First-principles data

According to r²SCAN, GaP3O9 [Cc] has a crystallographic density D_x of 3.26 g/cm^3, a decomposition energy (negative if stable) of 8 meV atom⁻¹ and a cohesive energy E_c of 5.25 eV per atom.
At the r²SCAN level, CaNiIn₃ [No. 62] shows a crystallographic density D_x of 6.63 g/cm^3, a decomposition energy (negative if stable) of 51 meV atom⁻¹, a cohesive energy E_c of 3.18 eV per atom and a density of states at the Fermi level of 0.33 per eV per atom.